compound & space group & system & functional & remark & result \\
\hline
NiWO4 & P2/c & Sc substituting for W, 1 in 4 & r2SCAN & not the ground state & lattice constant a 4.499 Å; lattice constant b 5.517 Å; lattice constant c 4.981 Å; mean distance from the doped site to its 6 nearest neighbours 2.107 Å; change in volume per atom -2.838 % \\
Tl$_2$WCl$_4$Br$_2$ & No. 12 & (001)-oriented surface, 11.4 Å film & PBEsol & - & density of states within about 0.2 eV of the Fermi level 1.096 states/eV per atom \\
TaRh$_2$Al & No. 123 & (110)-oriented surface, 4.1 Å film & BEEF-vdW & - & work function 4.6 eV \\
Ca$_2$AuGe$_2$ & No. 12 & (010)-oriented surface, 6.6 Å film & PBEsol & - & density of states within about 0.2 eV of the Fermi level 0.620 states/eV per atom \\
NiCu5 & P-3m1 & (10-10) surface, 8.7 Å film & r2SCAN & - & work function 4.5 eV \\
KH$_2$MnPO$_5$ & No. 31 & - & HSE06 & not the ground state; doubtful: the run may have ended in a false, metastable or unconverged electronic or spin state & computed band gap 4.6 eV \\
Ga$_3$Al$_3$P$_4$As$_2$ & No. 8 & neutral vacant gallium site (site 3 of 3), 36-atom cell, from the pure elements & PBEsol & - & formation energy 3.9 eV \\
TaZn2Ga4 & I4/mmm & neutral Ta vacancy, 28-atom cell, from the pure elements & r2SCAN+D3(BJ)-ATM & doubtful & formation energy 0.9 eV \\